Simulation summary

BaCd₃Sn₂O₈ in No. 6 / vdW-DF3-opt2 / calculated band gap: 0.89 eV